Crystal & Symmetry & System & Theory & Remark & Principal ⁶⁹Ga hyperfine value (smallest in size) [MHz] & Principal ⁶⁹Ga hyperfine value (middle in size) [MHz] & Principal ⁶⁹Ga hyperfine value (largest in size) [MHz] \\
\hline
wurtzite GaN & P63mc & interstitial Co, charge +1, spin 1, about C3v symmetry, nucleus: Ga with 4 N at 1.94 to 1.97 Å, 3.98 Å from the atom with the most spin, mean of 3 alike & HSE & the isotropic part lacks core polarization & 11.1 & 11.5 & 14.8 \\